formula  space group  case  method  remark  result
Cd₂SSe  Cm, No. 8  +4.5% shear deformation between [100] and [010]  GGA-PBE  -  hole effective mass (harmonic mean over directions) 0.248 mₑ; ΔE vs. the undeformed cell 2.501 meV per atom; shearing stress (τ) 0.638 GPa
cadmium indium aluminum oxide (CdInAlO₄)  R3m, No. 160  [0001] axis strained uniaxially by -2%  GGA-PBE  doubtful: the differences between the cells may be largely numerical noise or rounding  hole effective mass (harmonic mean over directions) 3.242 mₑ
CFNaO₃Zn  P-6m2, No. 187  -  DFT-LDA  doubtful  hole effective mass (harmonic mean over directions) 2.459 mₑ
Al5YN6  P4/mmm  -  DFT-LDA  doubtful  hole effective mass (harmonic mean over directions) 0.190 mₑ
gold gallium chloride (AuGaCl₄)  C2/m, No. 12  -  PBE+D3(BJ)  doubtful  hole effective mass (harmonic mean over directions) 3.205 mₑ
BiMg₂Rb₂Sb  P4mm, No. 99  -  PBEsol+D3  -  hole effective mass (harmonic mean over directions) 0.434 mₑ
Ag₂Bi₂O₃S  Imm2, No. 44  -  PBE+D3(BJ)  -  hole effective mass (harmonic mean over directions) 0.219 mₑ
strontium hafnium titanium oxide (Sr₂HfTiO₆)  I4/m, No. 87  +2% strain along the [110] axis, no transverse cell relaxation  GGA-PBE  doubtful  hole effective mass (harmonic mean over directions) 1.883 mₑ
Sn3SSe5  P3m1  -  rev-vdW-DF2  -  hole effective mass (harmonic mean over directions) 0.552 mₑ
α-vanadium pentoxide  Pmmn, No. 59  -1.2% (001) biaxial strain  r2SCAN meta-GGA  -  hole effective mass (harmonic mean over directions) 3.615 mₑ; ΔE vs. the undeformed cell 2.818 meV per atom; average in-plane normal stress (+ tensile, − compressive) -3.112 GPa
delafossite CuInO2  R-3m  -  revPBE  doubtful  hole effective mass (harmonic mean over directions) 3.190 mₑ
hafnium silicate  F-43m, No. 216  +2% biaxial strain parallel to (111), zero out-of-plane strain  GGA-PBE  doubtful  hole effective mass (harmonic mean over directions) 2.012 mₑ
BaMgTe2O7  Ama2  -3% uniaxial strain along [100]  GGA-PBE  doubtful  hole effective mass (harmonic mean over directions) 1.546 mₑ
Ge₄Si₇Sn  Cm, No. 8  -  r2SCAN meta-GGA  -  hole effective mass (harmonic mean over directions) 0.166 mₑ
lanthanum tantalate  Cmc2₁, No. 36  +3% (001) biaxial strain  GGA-PBE  doubtful  hole effective mass (harmonic mean over directions) 3.229 mₑ
lead scandium niobate  P4/mmm, No. 123  using the Ba₂ScNbO₆ cell parameters  GGA-PBE  doubtful  hole effective mass (harmonic mean over directions) 1.593 mₑ